With HSE06+D3(BJ), we obtain for ordered TiTaS0.5Se3.5 in P3m1 an average DOS within approximately ±0.4 eV of the Fermi level of 0.317 states/eV per atom.

Calculations on Cu4In3Sn3Sb2 in R3m with LDA yield an average DOS within approximately ±0.4 eV of the Fermi level of 0.403 states/eV per atom.

Calculations on YB2 in P6/mmm (on the lattice of NpB2) with r2SCAN yield an average DOS within approximately ±0.4 eV of the Fermi level of 0.372 states/eV per atom, an isotropic shear modulus μ (Hill approximation) of 164.7 GPa, a Young's modulus (Voigt–Reuss–Hill average) of 385.5 GPa, a second-order elastic constant C11 of 432.1 GPa, a second-order elastic constant C12 of 59.20 GPa and a second-order elastic constant C13 of 106.1 GPa.

Calculations on LaWO4 in C2/c (+1% isotropic strain within the (010) plane) with rMS-RPBEl yield an average DOS within approximately ±0.4 eV of the Fermi level of 0.453 states/eV per atom.

Calculations on Sc6Ag2Ga3Sn in I4mm with LDA yield an average DOS within approximately ±0.4 eV of the Fermi level of 0.797 states/eV per atom.

With HSE06, we obtain for WPt2Cd in P4/mmm an average DOS within approximately ±0.4 eV of the Fermi level of 0.390 states/eV per atom.

Calculations on Sc3IrCuNiAl3 in P-62m with PBEsol yield an average DOS within approximately ±0.4 eV of the Fermi level of 0.830 states/eV per atom.

Calculations on PdMoO4 in P2/c with PBEsol yield an average DOS within approximately ±0.4 eV of the Fermi level of 0.462 states/eV per atom.

With HSE06, we obtain for Ba3Au2Zn2P4 in P-3m1 (-3% biaxial strain in the (0001) plane) an average DOS within approximately ±0.4 eV of the Fermi level of 0.145 states/eV per atom.

Calculations on Au8AgPb2 in C2/m with BLYP yield an average DOS within approximately ±0.4 eV of the Fermi level of 0.311 states/eV per atom.

With r2SCAN+D3(BJ)-ATM, we obtain for Zr5NbC5 in C2/m (+0.75% uniaxial strain along [001]) an average DOS within approximately ±0.4 eV of the Fermi level of 0.313 states/eV per atom, an E_strained − E_unstrained of 0.873 meV per atom and a uniaxial stress (+ tensile, − compressive) of 2.696 GPa.

With r2SCAN, we obtain for Ti6C3N2 in C2/m (-3% biaxial (010) strain at constant perpendicular cell length) an average DOS within approximately ±0.4 eV of the Fermi level of 0.329 states/eV per atom, an E_strained − E_unstrained of 37.66 meV per atom and a direction-averaged in-plane stress σ_ip (positive for tension) of -19.61 GPa.